Simulation summary

We ran HSE06 on r²SCAN geometries on a Zn atom (with a share of the trapped electrons; neighbours O at 1.90, 1.94 and 2.04 Å; nearest metal In at 2.53 Å; 2.26 Å from the defect) at interstitial H (charge -1; as a hydroxyl; nearest metals Zn at 2.3 Å, Zn at 2.4 Å, Zn at 2.5 Å, In at 2.5 Å and Zn at 2.8 Å) in amorphous In-Ga-Zn oxide (In:Ga:Zn = 5:1:6) (remark: such values missed their lab check; a learned potential made the glass; it may ionize in a larger cell; metals trap two of the electrons, and in HSE06 such forms are almost never as stable as charge +1) and found that its ⁶⁷Zn quadrupolar coupling constant C_Q is 17.2 MHz and its EFG asymmetry parameter η is 0.45.

We ran HSE06 on r²SCAN geometries on a Zn atom (bonded to 4 O; 3.24 Å from the defect) at interstitial H (charge -1; as a hydroxyl; nearest metals Ga at 2.3 Å, Zn at 2.6 Å, Ga at 2.6 Å, In at 2.8 Å and In at 2.8 Å) in amorphous InGaZnO_x (In/Ga/Zn molar ratio 2/1/3) (remark: such values missed their lab check; a learned potential made the glass; metals trap two of the electrons, and in HSE06 such forms are almost never as stable as charge +1; includes a lasting rearrangement of the glass; the sign means little, as η is near 1) and found that its ⁶⁷Zn quadrupolar coupling constant C_Q is 19.3 MHz.

We ran LAK on r²SCAN geometries on a Zn atom (bonded to 5 O; to 6 O without the defect; 3.45 Å from the defect) at an O vacancy holding one H (charge -1; as H on metal; the missing O was bonded to 1 In and 2 Zn; nearest metals Zn at 1.8 Å, Zn at 2.0 Å, In at 2.1 Å, In at 3.3 Å and Ga at 3.4 Å) in amorphous InGaZnO_x (In/Ga/Zn molar ratio 3/1/2) (remark: such values missed their lab check; a learned potential made the glass; it may ionize in a larger cell; metals trap two of the electrons, and in HSE06 such forms are almost never as stable as charge +1) and found that its ⁶⁷Zn quadrupolar coupling constant C_Q is 15.2 MHz.

We ran LAK on r²SCAN geometries on a Zn atom (bonded to 4 O; 3.91 Å from the defect) at an O vacancy with one H 2.3 Å away (charge -1; as H on metal; the missing O was bonded to 1 Ga and 3 Zn; the metals nearest to the vacant site are Zn at 1.3 Å, Ga at 1.5 Å, Zn at 2.0 Å, Zn at 2.4 Å and Zn at 3.5 Å) in amorphous Ga-Zn oxide (Ga:Zn = 1:5) (remark: such values missed their lab check; a learned potential made the glass; metals trap two of the electrons, and in HSE06 such forms are almost never as stable as charge +1) and found that its ⁶⁷Zn quadrupolar coupling constant C_Q is -14.6 MHz.